Simulation summary

| crystal | symmetry | system | method | remark | m$_e$* [m₀] |
|---|---|---|---|---|---|
| GeSi$_5$C$_6$ | P3m1, no. 156 | on the lattice of SnSi5C6 | GFN1-xTB (tight binding) | - | 0.65 |
| Zn2As2O7 | C2/m | +1% uniaxial strain along [010] | PBE | - | 0.27 |
| ordered Ge$_{0.5}$Si$_{0.5}$O$_2$ | I4$_1$md, no. 109 | -1% uniaxial strain along [110] | revPBE+D3(BJ) | - | 0.34 |
| Y$_4$Ti$_3$SnO$_{14}$ (yttrium titanium tin oxide) | R-3m, no. 166 | +1.5% shear strain between [1-100] and [11-20] | PBEsol | - | 1.51 |
| AlBN$_2$ | P3m1, no. 156 | - | LAK | - | 0.51 |
| ZnSiS3 | Cc | - | PBEsol | doubtful | 0.48 |
| Cs$_2$Ni$_3$P$_2$I$_2$ | Fmm2, no. 42 | at 1 GPa | LDA | doubtful | 0.71 |
| ordered Ba$_{0.5}$Sr$_{0.5}$TiO$_3$ | R3m, no. 160 | -2% biaxial strain in the (0001) plane | PBEsol+U | - | 0.67 |
| rock-salt SrS | Fm-3m, no. 225 | at 1.5 GPa | PBE | - | 0.42 |
| Ca2BiNbO6 | Pmm2 | - | LDA | doubtful | 2.32 |
| Cd3F2Br2Cl2 | Fmmm | -0.5% uniaxial strain along [001] | PBE | - | 0.30 |
| InAlGaP$_3$ (indium aluminum gallium phosphide) | Cm, no. 8 | - | LDA | - | 0.22 |
| ordered Mg$_{0.5}$Zn$_{0.5}$Cl$_2$ | P-4m2, no. 115 | - | rev-vdW-DF2 | - | 0.44 |
| ordered CsTa0.5Nb0.5O3 | Pmm2 | -3.6% biaxial strain in the (001) plane, other dimensions held | PBE | doubtful | 0.54 |
| α-PbO | P4/nmm, no. 129 | - | optB88-vdW | - | 0.38 |
| BaPbO$_3$ (barium lead oxide) | Imma, no. 74 | - | r²SCAN | - | 0.54 |
| sulvanite-type Cu$_3$TaSe$_4$ | - | - | r²SCAN | - | 1.06 |
| SnSiO4 | P21 | - | PBE | - | 0.59 |
| In$_5$Al$_2$N$_7$ (indium aluminum nitride) | C2, no. 5 | - | PBEsol | - | 0.08 |
| Al4PAs2Sb | Pmm2 | - | PBEsol | - | 0.27 |
| In$_2$B$_3$N$_5$ | Fmm2, no. 42 | at 0.5 GPa | rev-vdW-DF2 | doubtful | 0.56 |
| Sr2ZrPbO6 | P4/mmm | - | AM05 | - | 0.23 |
| PbBi$_2$SnO$_6$ (lead bismuth tin oxide) | R32, no. 155 | - | r²SCAN | - | 2.07 |
| Cu$_2$HgCl$_4$ (copper mercury chloride) | I-42m, no. 121 | - | GFN1-xTB (tight binding) | doubtful: it relaxed to a cell whose proportions differ from the given one's by over 8% | 0.39 |